We ran MACE-MPA-0 (machine-learned potential) on ZrTiSe₃S (Amm2) (remark: doubtful: the cell and its end members may not have kept one structure) and found that its ΔE_mix vs. Cmmm ZrTiS₄ and Cmmm ZrTiSe₄ is -5.263 meV per atom.